First-principles data

| compound | case | method | remark | result |
|---|---|---|---|---|
| clean W(110) surface | reaction Hf(OiPr)4 → Hf(OiPr)3* + OiPr* (Hf(OiPr)4 = tetraisopropoxohafnium) at a full inhibitor layer of aniline (bound by aniline → C6H6N* + ½ H2; 2.7 per nm²), less one molecule per cell,, 1.48 nm² cell, gas at 10 Pa | transition-state theory on optB88-vdW//r²SCAN+rVV10 | not checked against measurements; a lower path may exist; an unconfirmed saddle; with estimated vibrations | Arrhenius activation energy E_a with the adsorbed state as initial state, T = 250 °C 0.15 eV; log10 of the forward rate constant from the adsorbed state (s⁻¹) at 250 °C 11.6; log₁₀ of the forward reaction rate per surface site (s⁻¹) at 250 °C, back reaction ignored 4.1 |
| Si0.5Ge0.5(100) surface with each dimer's Si bearing OH and its Ge bearing H, on alternate sides of the dimer row | reaction O-H* + MoCl5 → O-MoCl4* + HCl at a full inhibitor layer of (dimethylamino)trimethylsilane (bound by SiMe3(NMe2) + H* → SiC3H9* + C2H7N; 3.3 per nm²), less one molecule per cell,, 1.22 nm² cell, gas at 10 Pa | transition-state theory on HSE06-D3(BJ)//r²SCAN+rVV10 | not checked against measurements; an electron may have moved between the precursor and the surface; its electronic state is in doubt; one random arrangement of the alloy; with estimated vibrations | Arrhenius activation energy E_a with the adsorbed state as initial state, T = 400 °C 0.79 eV; log10 of the forward rate constant from the adsorbed state (s⁻¹) at 400 °C 5.7; lg(k_rev/s⁻¹), T = 400 °C 6.4; log10 of the probability of reaction per gas-surface collision at 400 °C -3.3 |